Calculated properties

Task: estimate the TASK result for tetragonal BaAgSiGe2 (#107).
Answer: electronic density of states near the Fermi level (within about 0.2 eV) 0.196 states/eV per atom